First-principles data

Crystal & Symmetry & Case & Functional & Remark & Result \\
\hline
1T-HfS2 & P-3m1 & Bi on Hf's site, in the growth that favours it most, with chemical potentials relative to the elements of -0.9 eV for Bi and -5.1 eV for Hf & r²SCAN+rVV10 with HSE06 band edges & not checked against measurements & formation energy at the VBM for charge state -1 1.60 eV; midgap formation energy 0.67 eV \\
cubic ordered AlSb$_{0.125}$As$_{0.875}$ & F$\bar{4}$3m & substitutional Ba on the Al site, an ordered alloy, on the 16e site with 4 As neighbours at a mean 2.48 Å, in the growth that favours it most, with chemical potentials relative to the elements of -2.39 eV for Ba and -0.4 eV for Al & r²SCAN with HSE06 band edges & not converged with the cell's size; the defect may not keep this charge in a larger cell; not checked against measurements & formation energy at the VBM for charge state +1 3.66 eV \\
cubic ordered Ga$_{0.25}$Al$_{0.75}$P & P$\bar{4}$3m & substitutional Ca on the Ga site, an ordered alloy, in the growth that favours it most, with chemical potentials relative to the elements of -2.4 eV for Ca and -0.81 eV for Ga & r²SCAN with HSE06 band edges & not converged with the cell's size; not checked against measurements & formation energy at the VBM for charge state 0 2.78 eV; formation energy at the VBM for charge state -1 3.30 eV; midgap formation energy 2.14 eV \\
sphalerite (ZnS) & - & Cr interstitial defect, in the growth that favours it most, with chemical potentials relative to the elements of -0.06 eV for Cr & r²SCAN with HSE06 band edges & a lower state may be missing; the defect may not keep this charge in a larger cell; an unsure finite-size correction; not checked against measurements & formation energy at the VBM for charge state +4 0.11 eV \\
rhombohedral YOF & R-3m & As on F's site, in the growth that favours it most, with chemical potentials relative to the elements of 0 eV for As and -4.97 eV for F & r²SCAN with HSE06 band edges & an unsure finite-size correction; not checked against measurements & formation energy at the VBM for charge state +6 -9.57 eV; formation energy at the VBM for charge state +5 -7.29 eV \\
rock salt PbSe & Fm$\bar{3}$m & As interstitial defect, in the growth that favours it most, with chemical potentials relative to the elements of 0 eV for As & r²SCAN+rVV10 with HSE06 band edges & a lower state may be missing; not checked against measurements & formation energy at the VBM for charge state +3 1.97 eV; formation energy at the VBM for charge state +2 2.18 eV; formation energy at the VBM for charge state +1 2.25 eV; formation energy at the VBM for charge state 0 2.71 eV; formation energy at the VBM for charge state -1 3.06 eV; midgap formation energy 2.61 eV \\
As2Se3 & C2/m & Cd on As's site, on the 4i site with 6 Se neighbours at a mean 2.68 Å, in the growth that favours it most, with chemical potentials relative to the elements of -1.45 eV for Cd and -0.31 eV for As & r²SCAN+rVV10 with HSE06 band edges + a hydrogenic model with r²SCAN's band mass & not checked against measurements & formation energy at the VBM for charge state 0 0.73 eV \\
MgZnO2 & Pmc21 & Sn on Zn's site, an ordered alloy, in the growth that favours it most, with chemical potentials relative to the elements of 0 eV for Sn and -0.43 eV for Zn & r²SCAN with HSE06 band edges & the host itself is unstable; the chemical potentials are unsure; not checked against measurements & formation energy at the VBM for charge state +1 -1.30 eV; formation energy at the VBM for charge state 0 1.82 eV \\
Zn4SeS3 & P-43m & Mg on Zn's site, an ordered alloy, in the growth that favours it most, with chemical potentials relative to the elements of -1.39 eV for Mg and 0 eV for Zn & r²SCAN with HSE06 band edges & not checked against measurements & formation energy at the VBM for charge state 0 0.19 eV; midgap formation energy 0.19 eV \\
monoclinic ordered Sc$_{0.125}$Al$_{0.875}$N & Cm & substitutional Ag on the Al site, an ordered alloy, on the 2a site with 4 N neighbours at a mean 1.91 Å, in the growth that favours it most, with chemical potentials relative to the elements of 0 eV for Ag and -2.23 eV for Al & r²SCAN with HSE06 band edges & the host itself is unstable; the chemical potentials are unsure; not checked against measurements & formation energy at the VBM for charge state +2 4.08 eV; formation energy at the VBM for charge state +1 4.44 eV; formation energy at the VBM for charge state 0 5.50 eV; formation energy at the VBM for charge state -2 9.81 eV; midgap formation energy 4.46 eV \\
monoclinic Al$_{7}$BN$_{8}$ & Cm & substitutional Li on the Al site, an ordered alloy, on the 4b site with 4 N neighbours at a mean 1.90 Å, in the growth that favours it most, with chemical potentials relative to the elements of -0.66 eV for Li and -2.23 eV for Al & r²SCAN with HSE06 band edges & a lower state may be missing; the host itself is unstable; the chemical potentials are unsure; not checked against measurements & formation energy at the VBM for charge state -2 6.93 eV; midgap formation energy 1.85 eV \\
anosovite-type Ta$_{3}$N$_{5}$ & - & substitutional Re on the Ta site, on the 8f site with 6 N neighbours at a mean 2.09 Å, with chemical potentials relative to the elements of 0 eV for Re and -1.68 eV for Ta & r²SCAN with HSE06 band edges & the defect may not keep this charge in a larger cell; not checked against measurements & formation energy at the VBM for charge state -3 9.28 eV \\